Ti₂Mo₄Si₅ (space group C2/c), neutral missing Mo atom (v(Mo)) (8-fold site), 44-atom simulation cell, with respect to the elemental phases by r²SCAN → formation enthalpy 0.82 eV
PbGe4O9 (space group C2), neutral O vacancy (site 2 of 5), 28-atom cell by MGGAC → calculated widest gap in the density of states around EF 3.056 eV, calculated ε(lowest unoccupied) − ε(highest occupied) 3.056 eV
Ti₂Ta₂Co (space group I4/mmm), neutral Ti on the Ta site (Ti(Ta)), supercell of 25 atoms by PBEsol → mean outward displacement of first-shell atoms from the defect site -0.003 Å, largest displacement of a host atom 0.035 Å
half-Heusler TiPtGe (space group F4̄3m), Ir substitutional on Ti (Ir(Ti)), substitution level 1/8 by PBEsol → total magnetic moment per cell 0.987 μ_B, highest spin magnetic moment among all atomic sites 0.310 μ_B
RhCo₄ (space group R3̄m) by PBEsol → net magnetization 1.44 Bohr magnetons per atom
orthorhombic Pt₃Si (0 0 1) surface, 13.8 Å thick layer by PET-OMAD-S (machine-learned potential) → surface energy σ 1.92 J/m^2
Ag₆AsPS₆ (space group R3) by HSE06 (remark: doubtful: it includes the strain energy of another functional's geometry) → formation energy referenced to the R3c phases of Ag₃AsS₃ and Ag₃PS₃ 0.607 meV/atom
La₄Pd₃Ag (space group Pmm2), Co substitutional on Pd (Co(Pd)) (site 1 of 3), substitution level 1/12 by r2SCAN+SOC → density of states within about 0.4 eV of the Fermi energy 0.803 states/eV per atom